First-principles data

Within DD-PBE0, an O vacancy in amorphous In-Ga-Zn oxide (In:Ga:Zn = 2:1:2) (161-atom sample no. 1) (remark: a learned potential made the glass; not checked against measurements; corrected for the glass's own relaxation) is found to have a long-range migration barrier from the deepest site (charge +2) of 1.32 eV.
interstitial H in a non-crystalline In-Ga-Zn mixed oxide (In:Ga:Zn = 1:4:1 by moles of metal) (number of atoms: 174, sample index: 5) was studied in DFT (r2SCAN) (remark: a learned potential made the glass; the activation energy is too high, to judge by measurements), where its long-range migration barrier from the deepest site (charge +1) equals 1.52 eV.
H interstitial in amorphous InGaZnO₄ (cooling rate 3 K/ps) (number of atoms: 168, sample index: 7) was studied in DD-PBE0 (remark: a learned potential made the glass; the activation energy is too high, to judge by measurements), where its long-range migration barrier from the deepest site (charge +1) equals 1.17 eV.
interstitial H in a non-crystalline In-Ga-Zn mixed oxide (In:Ga:Zn = 2:1:3 by moles of metal) (number of atoms: 162, sample index: 5) was studied in HSE06 (relaxed in HSE06) (remark: a learned potential made the glass; the activation energy is too high, to judge by measurements), where its long-range migration barrier from the deepest site (charge +1) equals 1.54 eV.
hydrogen interstitial defect in a-In-Zn-O, In/Zn = 2/1 (sample-averaged value) was studied in hybrid DFT (HSE06) (remark: a learned potential made the glass; the activation energy is too high, to judge by measurements), where its long-range migration barrier from the deepest site (charge +1) equals 1.39 eV.
Within HISS, an O vacancy in amorphous In-Zn oxide (In:Zn = 5:1) (mean over samples) (remark: a learned potential made the glass; not checked against measurements) is found to have a long-range migration barrier from the deepest site (charge +2) of 1.35 eV.
Within HISS, hydrogen interstitial defect in a-In-Ga-O, In/Ga = 1/2 (number of atoms: 180, sample index: 4) (remark: a learned potential made the glass; the activation energy is too high, to judge by measurements) is found to have a long-range migration barrier from the deepest site (charge +1) of 1.68 eV.
Within HISS, interstitial H in a non-crystalline In-Ga-Zn mixed oxide (In:Ga:Zn = 1:1:2 by moles of metal) (number of atoms: 162, sample index: 2) (remark: a learned potential made the glass; the activation energy is too high, to judge by measurements) is found to have a long-range migration barrier from the deepest site (charge +1) of 1.38 eV.
V_O in a-Ga-Zn-O (Ga:Zn = 2:1) (number of atoms: 168, sample index: 4) was studied in DFT (r2SCAN) (remark: a learned potential made the glass; not checked against measurements), where its long-range migration barrier from the deepest site (charge +2) equals 1.41 eV.
Within HISS, interstitial H in amorphous In-Ga oxide (In:Ga = 3:1) (180-atom sample no. 6) (remark: a learned potential made the glass; the activation energy is too high, to judge by measurements; the highest saddle's energy is only estimated) is found to have a long-range migration barrier from the deepest site (charge +1) of 1.11 eV.
hydrogen interstitial defect in a-In-Ga-O, In/Ga = 2/1 (number of atoms: 180, sample index: 8) was studied in HSE06 (relaxed in HSE06) (remark: a learned potential made the glass; the activation energy is too high, to judge by measurements), where its long-range migration barrier from the deepest site (charge +1) equals 1.45 eV.
V_O in a-In-Zn-O (In:Zn = 1:5) (number of atoms: 150, sample index: 1) was studied in HSE06 (relaxed in HSE06) (remark: a learned potential made the glass; not checked against measurements; corrected for the glass's own relaxation), where its long-range migration barrier from the deepest site (charge +2) equals 1.14 eV.
Within DD-PBE0, interstitial H in a non-crystalline In-Ga-Zn mixed oxide (In:Ga:Zn = 3:1:2 by moles of metal) (number of atoms: 168, sample index: 7) (remark: a learned potential made the glass; the activation energy is too high, to judge by measurements) is found to have a long-range migration barrier from the deepest site (charge +1) of 1.46 eV.
Within hybrid DFT (HSE06), interstitial H in a non-crystalline In-Ga-Zn mixed oxide (In:Ga:Zn = 3:1:1 by moles of metal) (number of atoms: 168, sample index: 2) (remark: a learned potential made the glass; the activation energy is too high, to judge by measurements; the highest saddle's energy is only estimated) is found to have a long-range migration barrier from the deepest site (charge +1) of 1.46 eV.
an O vacancy in amorphous Ga-Zn oxide (Ga:Zn = 1:2) (156-atom sample no. 3) was studied in DFT (r2SCAN) (remark: a learned potential made the glass; not checked against measurements; corrected for the glass's own relaxation), where its long-range migration barrier from the deepest site (charge +2) equals 1.20 eV.
Within HSE06 (relaxed in HSE06), O-vacancy defect in a-In-Ga-Zn-O of metal composition In:Ga:Zn = 5:1:3 (atomic) (number of atoms: 168, sample index: 1) (remark: a learned potential made the glass; not checked against measurements; a lower path may be missing) is found to have a long-range migration barrier from the deepest site (charge +2) of 1.23 eV.
Within DD-PBE0, V_O in a-In-Ga-O (In:Ga = 1:5) (number of atoms: 180, sample index: 6) (remark: a learned potential made the glass; not checked against measurements; corrected for the glass's own relaxation) is found to have a long-range migration barrier from the deepest site (charge +2) of 1.95 eV.
Within DD-PBE0, an O vacancy in amorphous In-Ga-Zn oxide (In:Ga:Zn = 4:2:3) (168-atom sample no. 6) (remark: a learned potential made the glass; not checked against measurements; corrected for the glass's own relaxation) is found to have a long-range migration barrier from the deepest site (charge +2) of 1.26 eV.
interstitial H in a non-crystalline In-Ga-Zn mixed oxide (In:Ga:Zn = 2:1:1 by moles of metal) (number of atoms: 171, sample index: 6) was studied in hybrid DFT (HSE06) (remark: a learned potential made the glass; the activation energy is too high, to judge by measurements), where its long-range migration barrier from the deepest site (charge +1) equals 1.27 eV.
interstitial H in a non-crystalline In-Ga-Zn mixed oxide (In:Ga:Zn = 4:1:1 by moles of metal) (number of atoms: 174, sample index: 2) was studied in DFT (r2SCAN) (remark: a learned potential made the glass; the activation energy is too high, to judge by measurements), where its long-range migration barrier from the deepest site (charge +1) equals 1.20 eV.
Within hybrid DFT (HSE06), hydrogen interstitial defect in a-In-Zn-O, In/Zn = 1/3 (number of atoms: 153, sample index: 3) (remark: a learned potential made the glass; the activation energy is too high, to judge by measurements) is found to have a long-range migration barrier from the deepest site (charge +1) of 1.53 eV.
Within HSE06 (relaxed in HSE06), O-vacancy defect in a-In-Ga-Zn-O of metal composition In:Ga:Zn = 2:3:1 (atomic) (number of atoms: 174, sample index: 8) (remark: a learned potential made the glass; not checked against measurements; the highest saddle's energy is only estimated; corrected for the glass's own relaxation) is found to have a long-range migration barrier from the deepest site (charge +2) of 1.21 eV.
interstitial H in a non-crystalline In-Sn-Zn mixed oxide (In:Sn:Zn = 3:1:2 by moles of metal) (number of atoms: 145, sample index: 1) was studied in DFT (r2SCAN) (remark: a learned potential made the glass; the activation energy is too high, to judge by measurements), where its long-range migration barrier from the deepest site (charge +1) equals 1.21 eV.
oxygen vacancy (V_O) in a-In₂O₃ (number of atoms: 180, sample index: 3) was studied in HSE06 (relaxed in HSE06) (remark: a learned potential made the glass; not checked against measurements), where its long-range migration barrier from the deepest site (charge +2) equals 1.14 eV.